Simulation summary

Calculations on Sr2AlBiO6 (space group I4/m) with HSE06 yield an electron effective mass of 0.35 m_e.
Calculations on MgAu2F8 (space group C2/m) with TASK (remark: doubtful) yield an electron effective mass of 1.51 m_e.
With GLLB-SC, we obtain for ZnHfN2 (space group R-3m) an electron effective mass of 0.59 m_e.
With HSE06+D3(BJ), we obtain for GeSn2S3Se3 (space group R3) an electron effective mass of 0.32 m_e.
Calculations on MgCd3Se2Te2 (space group Amm2) with GLLB-SC yield an electron effective mass of 0.12 m_e.
Calculations on Cs2Na2SIBr (space group I4mm) with r2SCAN yield an electron effective mass of 0.35 m_e.
Calculations on Al4P2AsSb (space group P-42m) with LDA yield an electron effective mass of 0.21 m_e.
With HSE06, we obtain for LiZrAsO5 (space group C2/c) an electron effective mass of 0.61 m_e.
Calculations on CuAgS2C2O6F6 (space group R3) with optPBE-vdW yield an electron effective mass of 1.08 m_e.
Calculations on YTaN2O (space group Pmc21) with vdW-DF3-opt2 yield an electron effective mass of 0.60 m_e.
With AK13, we obtain for ZnHgSSe (space group Cc) an electron effective mass of 0.17 m_e.
Calculations on SnZnS2 (space group P63mc) with r2SCAN+rVV10 yield an electron effective mass of 0.36 m_e.
With HSE06+D3(BJ), we obtain for Cu2TeI6 (space group R-3) (remark: doubtful) an electron effective mass of 0.74 m_e.
Calculations on NaCu2PSe4 (space group I-42m) with PBEsol yield an electron effective mass of 0.14 m_e.
With SCAN, we obtain for Mg4S2SeTe (space group P4mm) an electron effective mass of 0.33 m_e.
Calculations on GaPS2Se2 (space group C2) with r2SCAN yield an electron effective mass of 0.80 m_e.
Calculations on Na4CdN2 (space group R-3m) with PBEsol (remark: doubtful: the gap is so narrow that the bands may be inverted) yield an electron effective mass of 0.18 m_e.
Calculations on InGaAs2O8 (space group Immm) with TASK yield an electron effective mass of 0.27 m_e.
Calculations on AlPbO3 (space group P-31m) with r2SCAN yield an electron effective mass of 0.14 m_e.
With PBEsol, we obtain for CsSbTe2 (space group R-3m) an electron effective mass of 0.14 m_e.
With revTPSS, we obtain for Na2ScSbTe4 (space group P2/m) an electron effective mass of 0.19 m_e.
With rMS-RPBEl, we obtain for LiHfNO (space group P-6m2) an electron effective mass of 0.57 m_e.
With HSE06, we obtain for LaBr2Cl (space group Cmcm) an electron effective mass of 2.11 m_e.
Calculations on LaCoPoO6 (space group P312) with PBEsol+U yield an electron effective mass of 0.92 m_e.
With r2SCAN+D3(BJ), we obtain for SnPt3S8 (space group P-3m1) an electron effective mass of 0.60 m_e.
With BEEF-vdW, we obtain for MgCd4S5 (space group I-4m2) an electron effective mass of 0.17 m_e.
With PBEsol, we obtain for SrPdF6 (space group Fm-3m) (remark: doubtful) an electron effective mass of 1.57 m_e.
With GLLB-SC, we obtain for Tl2HfBr6 (space group C2/m) (remark: doubtful) an electron effective mass of 1.67 m_e.
With PBEsol, we obtain for HfZr2Ru3Fe3Si3 (space group Imm2) (remark: doubtful: the gap is so narrow that the bands may be inverted) an electron effective mass of 0.43 m_e.
With BEEF-vdW, we obtain for SbInSe2 (space group Cm) an electron effective mass of 0.33 m_e.
With r2SCAN, we obtain for SnGeSi4 (space group I-4m2) an electron effective mass of 0.27 m_e.
With PBEsol, we obtain for GaAl3Sb3As (space group Pm) (remark: doubtful: the gap is so narrow that the bands may be inverted) an electron effective mass of 0.05 m_e.